Calculated properties

BaSrPt2Si2 (P-6m2) was studied in PET-OMAD-S (machine-learned potential) (remark: without LO-TO splitting), where its highest Γ-point phonon frequency equals 336 cm^-1. Within GGA-PBEsol, UFeS₃ (Cmcm) is found to have a DOS within ~0.2 eV of EF of 1.303 states/eV per atom, a near-EF spin polarization of 86.51 % and a largest local magnetic moment (spin contribution) of 1.777 μB. Within HSE, Nb2WMoCo8 (P3m1) is found to have a calculated energy gap of 0.0 eV. Within LDA, MgHg₂ZnTe₄ (R3m) (remark: doubtful: it includes the strain energy of another functional's geometry) is found to have a formation energy of -0.3 eV atom⁻¹. Within SOGGA, CrV2WN4 (P-6m2) (+3% uniaxial strain along [0001], other dimensions held) is found to have a calculated energy gap of 0.0 eV. Within MVS, titanite-type CaGe2O5 (C2/c) (at 16 GPa) is found to have a hole conductivity effective mass (directional harmonic mean) of 2.657 m_e. Sr₂TiRuO₆ (Fm3̄m) was studied in optB86b-vdW, where its volume equals 12 Å³/atom. SrMgZnF₆ (P312) ((0001) biaxial strain, ε = -0.5%) was studied in HSE, where its volume equals 14 Å³/atom.